Simulation summary

Q: What does r2SCAN+rVV10 give for the etch step (*Ge)(*GeH)2Ge• + CCl4(g) → (*Ge)(*GeH)2GeCl + CCl3(g) (the dangling bond taking Cl from CCl4) on H-covered Ge(110) with one adatom bound to each topmost Ge (1.36 nm² slab model)?
A: The Ge-Cl distance at the transition state (a bond that the reaction forms) is 2.83 Å and the chlorine–carbon separation in the transition state for the bond that breaks is 1.88 Å.